First-principles data

crystal, system, functional, remark, result
β-phase Si3N4 (0001) surface with areal densities of 6.0 NH2/nm² and 6.0 NH/nm², "band of the symmetric N-H stretch of NH2 bonded to Mo (one mode per cell) at the reacting site after the step N-MoF5* + NH3 → N-MoF4(NH2)* + HF (earlier: MoF6 binds at N-H and loses F as HF; one surface proton had also moved), 1.5 nm² surface cell", DFT (PBEsol), "not checked against measurements; the product may have lower forms; rough, from few k-points", in-plane infrared intensity I_x + I_y per cell 25 km/mol
α-cristobalite SiO2(101) surface with 4.9 single silanol groups per nm², "band of the O-H stretch of OH bonded to Si (the higher in wavenumber of 2 such; 2 modes per cell) at the reacting site after the step Hf-O-H* + HfCl4 → Hf-O-HfCl3* + HCl (earlier: HfCl4 binds at O-H and loses Cl as HCl, then H2O replaces the grafted group's Cl with OH, releasing HCl (three times)), 1.6 nm² surface cell", DFT (PBEsol), not checked against measurements; the product may have lower forms, IR intensity per cell from the dynamic dipole normal to the surface 14 km/mol
adsorbate-free Si(001)-(2x1), "band of the antisymmetric Si-H stretch of SiH3 bonded to Sn (one mode per cell) at the reacting site after the step SiH4(g) → SiH3* + H* (at the two atoms of one dimer (bare Si and bare Sn)), 2.4 nm² surface cell", DFT (PBEsol), "not checked against measurements; the product may have lower forms; rough, from few k-points", in-plane infrared intensity I_x + I_y per cell 69 km/mol
surface-hydroxylated α-Al2O3(0001) with bridge-bonded OH at an areal density of 15.3 nm⁻², "band of the umbrella of CH3 bonded to Si (3 modes per cell) at the reacting site after the step O-H* + SiMe3(NMe2) → O-SiMe3* + HNMe2, 1.4 nm² surface cell", DFT (PBEsol), "not checked against measurements; the product may have lower forms; rough, from few k-points", in-plane infrared intensity I_x + I_y per cell 100 km/mol